r²SCAN+rVV10 shifted to the HSE06 gap run on CsMgPuTe3 (Cmcm) finished: static refractive index n(0) = 2.35, real refractive index (589 nm) = 2.67, double refraction at long wavelengths = 0.195, double refraction for 589 nm light = 0.609, photon energy at which the direct absorption coefficient reaches 1 μm⁻¹ = 2.06 eV